Calculated properties

- Na3InCl6 (R3), at a pressure of 4 GPa: hybrid DFT (HSE06) lattice parameter a 6.652 Å, c-axis lattice parameter 17.58 Å, mass density 2.931 g/cm^3, average nearest-neighbor distance ⟨d_NN⟩ 2.538 Å, shortest bond length from In to its first coordination sphere 2.483 Å, maximum first-shell In–neighbour separation r_max 2.515 Å
- ordered Cd0.75Hg0.25Te (Fmm2), uniaxial [110] strain of -0.75%: hybrid DFT (HSE06) calculated energy gap 1.06 eV [observed: Cd0.75Hg0.25Te (alloy, F-43m): optical gap = 1.03 eV (film, electrodeposited, annealed at 300 C, optical absorption)]